DFT results

BaSr3H6Br2 (Cm, no. 8) was studied in DFT-r2SCAN, where its theoretical density equals 4.112 g cm⁻³, its average nearest-neighbor distance equals 2.613 Å, its length of lattice vector a equals 16.42 Å, its unit-cell edge length b equals 4.238 Å, its unit-cell parameter c equals 7.343 Å and its conventional unit-cell parameter β equals 116.5 °.
Mg4CdTe5 (I-4m2) was studied in DFT-r2SCAN, where its theoretical density equals 4.138 g cm⁻³, its average nearest-neighbor distance equals 2.801 Å, its length of lattice vector a equals 4.590 Å, its unit-cell parameter c equals 32.29 Å and its ⟨dNN⟩ (Mg site, 4-fold coordination) equals 2.798 Å.